First-principles data

With HSE06, we obtain for BaSrCa2Sb2O in I4mm (-3.6% biaxial strain in the (001) plane) a calculated electronic band gap of 1.08 eV.
With r2SCAN, we obtain for trigonal AlMoSi in #153 a calculated electronic band gap of 0.00 eV.
With HSE06, we obtain for YGaH6 in R-3m (on the lattice of YRhH6) a calculated electronic band gap of 0.00 eV.
Calculations on rhombohedral Ga₂AlB₂P₅ in #160 (under 1.5 GPa pressure) with HSE06 yield a calculated electronic band gap of 1.42 eV.